Pt4S4Se3Te (space group P3m1), Cr replacing Pt (next to 6 Se), 1 of 12 replaced by r²SCAN+rVV10 → energy of substitution -0.7 eV
Mo3S4 (space group R-3), Cl replacing S (3-fold site), 1 of 16 replaced by HSE (remark: doubtful: it includes the strain energy of another functional's geometry) → energy of substitution -0.4 eV
Cr3Si-type Nb3Pt, Ru replacing Nb, 1 of 24 replaced by r²SCAN → energy of substitution 0.0 eV
Nb3Au (space group Pm-3n), As substituting for Nb, 1 in 24 by r²SCAN → energy of substitution 0.0 eV
Co5Ni2Ge4 (space group P3m1), Ga substituting for Co (next to 7 Co, 6 Ge and 1 Ni), 1 in 15 by r²SCAN → energy of substitution 0.2 eV
BeSe (beryllium selenide) (space group P-3m1), As replacing Se, 1 of 18 replaced by r²SCAN+D3(BJ) → energy of substitution 2.7 eV
ZnMnSiO5 (space group P-1), Re replacing Mn (site 1 of 2), 1 of 4 replaced by HSE (remark: not the ground state; doubtful: it includes the strain energy of another functional's geometry) → energy of substitution -0.1 eV
Pd2Ge (space group P31m), Pb substituting for Ge (site 1 of 2), 1 in 9 by GGA-PBEsol → energy of substitution 1.9 eV
kesterite CZGeS, Ga replacing Zn, 1 of 4 replaced by r²SCAN → energy of substitution 1.3 eV
orthorhombic magnesium silicon nitride (space group Pna21), Cl replacing N (site 2 of 2), 1 of 16 replaced by HSE (remark: doubtful) → energy of substitution 5.6 eV
HfZr3NbN5 (space group I4mm), F replacing N (next to 4 Hf, 1 Nb and 1 Zr), 1 of 25 replaced by r²SCAN (remark: doubtful) → energy of substitution 0.0 eV
PdSe2 (space group Pa-3), W substituting for Pd, 1 in 8 by MACE-MPA-0 (machine-learned potential) → energy of substitution 0.8 eV
Ti2InN (space group P63/mmc), Gd substituting for In, 1 in 8 by HSE (remark: doubtful) → energy of substitution 1.1 eV
MnB2 (manganese diboride) (space group P6/mmm), Ga replacing B, 1 of 16 replaced by MS1 (remark: doubtful: it includes the strain energy of another functional's geometry) → energy of substitution 3.5 eV
HfNbTi3C5 (space group R3m), Ta substituting for Ti (site 3 of 3), 1 in 12 by r²SCAN → energy of substitution 0.3 eV
Pt3Bi2Se2 (space group I213), P substituting for Se, 1 in 8 by HSE → energy of substitution 0.2 eV
SrO2 (strontium dioxide) (space group Cmcm), La replacing Sr, 1 of 12 replaced by r²SCAN+D3(BJ) → energy of substitution -1.9 eV
WC-type tungsten mononitride, Zr replacing W, 1 of 18 replaced by r²SCAN+SOC → energy of substitution -3.8 eV
Ti3Ge (space group Pm-3n), Zn substituting for Ge, 1 in 8 by GGA-PBEsol → energy of substitution 1.3 eV
LaPd2Ge (space group Pnma), Cd replacing Pd, 1 of 16 replaced by HSE (remark: doubtful: it includes the strain energy of another functional's geometry) → energy of substitution 1.7 eV
FeGa5 (space group I4/mcm), Mn replacing Fe, 1 of 8 replaced by BEEF-vdW (remark: doubtful: it includes the strain energy of another functional's geometry) → energy of substitution 0.1 eV
Zn3N2 (trizinc dinitride) (space group Ia-3), In replacing Zn, 1 of 24 replaced by GGA-PBEsol (remark: doubtful) → energy of substitution 1.2 eV
Ta3W3Mo (space group Cm), Nb replacing W (site 1 of 3), 1 of 12 replaced by LDA (remark: doubtful: it includes the strain energy of another functional's geometry) → energy of substitution 0.0 eV
Ba2Pt4Ga3Sb (space group C222), Y replacing Ba, 1 of 6 replaced by SevenNet-0 (machine-learned potential) → energy of substitution -0.3 eV